Computed values

Task: estimate the r²SCAN+rVV10 result for AuCuBa2 (R3m, No. 160).
Answer: cell volume per atom 37 Å^3/atom

Q: What does HSE06 give for the Si-Si pair (Si_In–Si_In) in CuAu-type In0.5Ga0.5As (ordered alloy)?
A: The pair binding energy for Si_In^+ + Si_In^+ -> (Si_In-Si_In)^2+ (positive = bound) is -0.30 eV.

Q: What does r²SCAN with HSE06 band edges give for substitutional P on the S site (P_S) in 4H-zinc(II) sulfide (Wyckoff site 2a, (x, y, z) = (0, 0, 0.19), atomic chemical potentials minimizing the defect formation energy)?
A: The defect formation energy E^f for a mid-gap Fermi level is 0.61 eV.

Task: estimate the r2SCAN result for a (010)-oriented surface of niobium dioxide (NbO2) (P21/c, No. 14) (terminated by O over O and Nb, from the bulk band edges).
Answer: E_vac − E_VBM 5.1 eV